First-principles data

WC run on Al5PSb4 [I-4] finished: calculated band gap = 1.1 eV